According to r²SCAN, CsAlGeSi4 (space group P42/mmc) has a shear modulus G of 40 GPa and a Young modulus of 98 GPa. According to r2SCAN+rVV10, BaNbO2N (space group P4mm) has a shear modulus G of 77 GPa and a Young modulus of 192 GPa. According to r2SCAN+rVV10, NaMn2CrO6 (space group #8) has a shear modulus G of 37 GPa and a Young modulus of 95 GPa. According to r2SCAN+rVV10, KBaAu3Sb2 (space group R-3m) (no spin) has a shear modulus G of 11 GPa and a Young modulus of 30 GPa. According to PBE, TiNiSb (space group F-43m) has a shear modulus G of 58 GPa and a Young modulus of 150 GPa. According to r2SCAN+U, beta-MnO2 has a shear modulus G of 119 GPa and a Young modulus of 308 GPa. According to r2SCAN+U, rock-salt CoO (space group Fm-3m) has a shear modulus G of 80 GPa and a Young modulus of 210 GPa. Experimentally, it has a shear modulus of 71.3 GPa (298 K) and a Young's modulus of 170 GPa (before the drop near the Néel temperature). At the r²SCAN level, ordered ZrSb0.5As0.5 (space group #160) shows a shear modulus G of 63 GPa and a Young modulus of 159 GPa. At the r²SCAN level, B2 Mg0.5Hg0.5 shows a shear modulus G of 12.7 GPa and a Young modulus of 35 GPa. According to r²SCAN, GdAu (space group #62) has a shear modulus G of 26 GPa and a Young modulus of 70 GPa. According to r2SCAN+rVV10, B2O3 (space group P63/m) has a shear modulus G of 26.1 GPa and a Young modulus of 63.5 GPa. Experiment gives B2O3 (amorphous) a shear modulus of 6.4 GPa (solid-like (unrelaxed) modulus of the glass). Experiment gives B2O3 (amorphous, glass) a Young's modulus of 17.4 GPa (ultrasonic). At the r²SCAN level, Y2ZrO4S (space group #166) shows a shear modulus G of 79 GPa and a Young modulus of 203 GPa. At the r²SCAN level, Zr7Ni2Te2 (space group #44) shows a shear modulus G of 47 GPa and a Young modulus of 123 GPa. According to r2SCAN+rVV10, Rb4BaU3O12 (space group #42) (non-spin-polarized) has a shear modulus G of 24 GPa and a Young modulus of 64 GPa. At the r²SCAN level, Th2Cu2ZnGe (space group #31) shows a shear modulus G of 41.2 GPa and a Young modulus of 109 GPa. According to r²SCAN, CoBO3 (space group C2/c) has a shear modulus G of 194 GPa and a Young modulus of 474 GPa.